Calculated properties

NiTeO3 in R-3 was studied in r2SCAN+U, where its magnetic moment equals 0.00 μ_B/atom.

Fe6AlGe in P4/mmm was studied in DFT (r2SCAN), where its magnetic moment equals 1.88 μ_B/atom.

Al5Se8 in F-43m was studied in r2SCAN+rVV10, where its magnetic moment equals 0.00 μ_B/atom.

Within DFT (r2SCAN), ZrSn2 in Fddd is found to have a magnetic moment of 0.00 μ_B/atom.